DFT results

pristine GaAs(110), C atom (in C2H6Al; bonded to 3 H and Al; C-Al 1.97 Å) of the adsorbed product of the step AlMe3 → AlMe2* + Me*, θ = 0.74 nm⁻² | PBEsol ΔSCF on r²SCAN+rVV10 geometries (remark: not checked against measurements; the product may have lower forms) | C 1s core-level shift (CLS) referenced to C coordinated by 3 H and Al in the free AlMe3 molecule: -1.17 eV